Simulation summary

* ZrAl2Ga in No. 139: LDA density of states within about 0.2 eV of the Fermi energy 0.305 states/eV per atom, mean magnitude of the group velocity on the Fermi surface 6.719 10⁵ m/s
* La4P3Se in No. 139, in the Y4P3Se lattice: LAK density of states within about 0.2 eV of the Fermi energy 0.215 states/eV per atom
* LaPdGe2Si in No. 107, -1% equibiaxial strain in (100): LDA density of states within about 0.2 eV of the Fermi energy 0.267 states/eV per atom, total energy per atom referenced to zero strain 1.486 meV per atom, mean biaxial stress (tension positive) -1.435 GPa
* CaAgCu4 in No. 216: vdW-DF2 density of states within about 0.2 eV of the Fermi energy 0.466 states/eV per atom
* CuSiS3 in No. 12: LDA density of states within about 0.2 eV of the Fermi energy 0.639 states/eV per atom, largest local spin magnetic moment μ_spin 0.000 μ_B
* NbAgCo4 in No. 216: GGA-PBEsol density of states within about 0.2 eV of the Fermi energy 1.414 states/eV per atom, spin polarization around the Fermi energy -57.15 %, GH 97.06 GPa, Young's modulus (Voigt–Reuss–Hill average) 254.2 GPa, C11 336.7 GPa, C12 165.3 GPa
* La4Sc in No. 166, at p = 2 GPa: optB88-vdW density of states within about 0.2 eV of the Fermi energy 1.501 states/eV per atom
* Sc2PtPd in Fm-3m: r²SCAN density of states within about 0.2 eV of the Fermi energy 0.598 states/eV per atom, mean magnitude of the group velocity on the Fermi surface 6.248 10⁵ m/s, free-carrier plasma energy averaged over all directions 6.070 eV, directionally averaged resistivity–mean free path product 9.029 10⁻¹⁶ Ω m²
* Ti2Ag in No. 139, uniaxially strained by -0.5% along [001]: LAK density of states within about 0.2 eV of the Fermi energy 0.573 states/eV per atom, mean magnitude of the group velocity on the Fermi surface 3.804 10⁵ m/s
* HfTaZn2 in No. 123: OFR2 density of states within about 0.2 eV of the Fermi energy 0.595 states/eV per atom, mean magnitude of the group velocity on the Fermi surface 4.419 10⁵ m/s
* Ca2AlN4 in No. 139, in the Ca2AlO4 lattice: r2SCAN+D3(BJ) density of states within about 0.2 eV of the Fermi energy 0.727 states/eV per atom
* Ag3Au3O4 in No. 166: GGA-PBEsol density of states within about 0.2 eV of the Fermi energy 0.692 states/eV per atom